{"compound": "the aqueous cleavage of the Si-Si bond of SiF3-SiH2CH3 (a cluster model of carbon-doped silicon) by HF", "system": "3 further explicit waters, etchant at 1 mol/L, associative path", "method": "ωB97M-V/C-PCM//B3LYP-D4", "remark": "this method missed its lab check", "complexation free energy at 25 °C (reactant complex minus separated reactants) [kJ/mol]": 28.0, "relative Gibbs energy of TS1 (Si-F bond forming and H transfer, 25 °C, separated reactants taken as zero) [kJ/mol]": 34.8, "ΔG(separated reactants → intermediate adduct) at 25 °C [kJ/mol]": 28.8, "TS2 free energy relative to the sum of the isolated reactants (Si-Si breaking, transfer of 2 H, T = 25 °C) [kJ/mol]": 133.6, "Gibbs free energy of the product complex relative to the separated reactants at 25 °C [kJ/mol]": -96.2}
{"compound": "bare (110)-oriented molybdenum surface", "system": "O atom (bonded to C and Hf) of intact adsorbed Hf(OtBu)4, surface coverage 0.65 nm⁻²", "method": "r²SCAN ΔSCF on r²SCAN+rVV10 geometries", "remark": "its lab check passed, but had no case like this", "O 1s binding energy (referenced to the Fermi level, calibrated to one measured line) [eV]": 531.10}
{"compound": "bare RuAl(110) surface", "system": "ordered monolayer of the thiol C8H18S (R-SH → RS* + ½ H2, R = octyl), areal density 5.32 nm⁻², 2-molecule supercell", "method": "rev-vdW-DF2", "remark": "this kind of calculation missed its lab check; r2SCAN+rVV10's magnetism here may be an artefact; such changes were mostly too negative", "work function change upon coating [eV]": -1.42}
{"compound": "initially clean ZrN(100) after adsorption of 19.1 H atoms per nm²", "system": "reaction 1/2 H2(g) → H(surface), surface unit cell of 0.84 nm²", "method": "r²SCAN+rVV10", "remark": "not checked against measurements; a rebuilt layer, which a real surface needn't reach", "avg. reaction energy, zero to current coverage [eV]": -0.09, "mean reaction energy between 14.3 nm⁻² and this coverage [eV]": 0.03}